Simulation summary

| compound | space group | case | functional | remark | result |
|---|---|---|---|---|---|
| BaZrN2 | I-42d | C-on-N substitution, 25% C | mBEEF | - | total spin moment ms of the cell 1 μB; maximum local spin moment 0.339 μB |
| BaGe7P12 | R-3 | - | DFT-PBEsol | doubtful | static k value 18.6 |